Simulation summary

ferroelectric o-phase (Pca21) Hf0.5Zr0.5O2 (111) layer between two grounded N-terminated MoN (0001) contacts, 6-cation-plane slab with ordered cations, MoN in the NiAs structure epitaxially strained to the slab, atomically abrupt contacts, no domain walls, zero of polarization at cubic fluorite by TASK on r2SCAN+rVV10 geometries (remark: not checked against measurements; the electrode is strained by up to 5.4%; an electrode reconstructed) -> E⊥ in the film (normal to the film plane, negative if opposing P) -2.2 MV/cm
otherwise hydrogen-covered silicon (001)-(2×1) surface with SB steps in the nonrebonded configuration, reaction Cl* + H* → HCl(g) (recombinative desorption) at two neighbouring atoms of a step's edge (Si-Cl and Si-H), slab model with a 4.73 nm² lateral cell by HSE06-D3(BJ)//r2SCAN+rVV10 (remark: not checked against measurements; its electronic state is in doubt) -> reaction energy with products at infinite separation 3.12 eV
N2O on bare θ-phase TaN(0001) terminating in Ta, adsorbed without dissociation, 1.12/nm² by rev-vdW-DF2 (remark: the same calculation in r2SCAN+rVV10 missed its lab check; the surface is metastable, as it has a lower form; at best metastable, as a reacted form is lower in r2SCAN+rVV10) -> adsorption energy (negative if bound) -3.43 eV
gas-phase reaction MnCp(CO)2(NMe3) → MnCp(CO)(NMe3) + CO by r2SCAN-D4//PBE0-D3(BJ) (remark: this method missed its lab check; a ground state's spin is unsure) -> BDE at 298 K 200.9 kJ/mol
a-Si3N4 with an areal density of 4.3 per nm² for NH2 and 4.3 per nm² for NH, reaction N-H* + Ru(tmm)(CO)3 → N-Ru(CO)3(tmm·H)* (Ru(tmm)(CO)3 = tricarbonyl(trimethylenemethane)ruthenium) at a full inhibitor layer of acetylacetone (enol) (bound by Hacac + NH2* → C5H7O2* + NH3; 3.4 per nm²), less one molecule per cell,, 1.16 nm² of surface per supercell by optB88-vdW//r2SCAN+rVV10 (remark: not checked against measurements; its edge-sharing tetrahedra may be unusually reactive; one patch of a glass that a learned potential made; other bonds change too; the slab has a lower form) -> ΔEr for forming the adsorbed products from the non-interacting reactants 0.63 eV
amorphous InGaZnO_x (In/Ga/Zn molar ratio 4/1/1), O atom (neighbours Zn at 2.00 Å (which has 4 O), In at 2.11 Å (5 O), In at 2.36 Å (5 O), In at 2.41 Å (5 O)), undefected host, quenched structure no. 3, broadening width 1 eV, energies corrected to reproduce the experimental peak in ZnO by LAK with a full core hole on r2SCAN geometries (remark: such values missed their lab check; a learned potential made the glass) -> O K-edge XANES onset energy at σ = 0.25 Mb 531.31 eV, O K-edge XAS intensity-weighted average energy (IWAE, 528–548 eV) 538.03 eV, O K-edge XAS peak position (1st of 2 peaks) 533.2 eV, O K-edge NEXAFS peak energy (2nd peak out of 2) 538.0 eV
free-standing HfO2 slab (parent phase: monoclinic P21/c, orientation: (100), cation layers: 6), +1.5% in-plane biaxial strain, unpassivated by r2SCAN+rVV10 (remark: not checked against measurements) -> surface energy σ (mean of both faces, relative to the equally strained crystal) 2.14 J/m2, relative energy (unstrained monoclinic P21/c bulk taken as zero) 643.3 meV per cation, E_bulk(parent crystal, same strain) − E_bulk(monoclinic P21/c, unstrained) 20.1 meV per cation, absolute vacuum-level difference between the two surfaces 0.00 eV
bare Ru(0001) surface, reaction Ru(tmm)(CO)3 → Ru(tmm)(CO)2* + CO* (Ru(tmm)(CO)3 = tricarbonyl(trimethylenemethane)ruthenium) at a full inhibitor layer of N,N-dimethylaniline (bound by PhNMe2 → C8H10N* + ½ H2; 1.9 per nm²), lateral cell area 1.57 nm², under 10 Pa of gas by transition-state theory on optB88-vdW//r2SCAN+rVV10 (remark: not checked against measurements; from a constrained structure, not a true saddle; the inhibitors move aside, over an unknown barrier; the top may be a constrained point on the way into the layer; with estimated vibrations) -> Arrhenius activation energy referenced to the adsorbed state at 250 °C 1.36 eV, log10 of the surface reaction rate constant relative to the adsorbed state, k in s⁻¹, T = 250 °C -0.6, log10(k_−1/s⁻¹) for the reverse step at 250 °C -4.1, log10 of the reaction probability at 250 °C -12.8
dissociation of adsorbed SiCl2(CH3)2 into adsorbed SiCl(CH3)2 and Cl on W(110) by r2SCAN+rVV10//rev-vdW-DF2 (remark: the same calculation in rev-vdW-DF2 missed its lab check) -> activation energy (Ea) relative to the adsorbed reactant state 0.43 eV, saddle-point energy with respect to the gaseous reactant -0.41 eV
SbHCl → SbCl + H (gas phase) by r2SCAN-D4//ωB97X-D3(BJ) (remark: not checked against measurements) -> bond strength (BDE, 0 K) 2.49 eV
amorphous InGaZnO4 with 6.9 OH groups/nm², O atom (bonded to Mo, and to Zn of the surface) of intact adsorbed MoO2Cl2, adsorbed at an areal density of 0.86/nm² by HSE06 ΔSCF on r2SCAN+rVV10 geometries (remark: not checked against measurements; one small patch, and a learned potential made the glass; the surface is metastable, as it has a lower form; partly dissociated, with a bond stretched by over 18%; at best metastable, as a reacted form is lower; a bond of the surface opens) -> O 1s core-level shift with respect to Mo-bound O in gaseous MoO2Cl2 -2.50 eV
BI3 bound to hydroxylated α-Al2O3(0001), areal density of bridging OH 15.3/nm², adsorbed without dissociation, 0.73/nm² by r2SCAN+rVV10 (remark: not checked against measurements; a bond of the surface opens) -> adsorption energy (negative if bound) -1.73 eV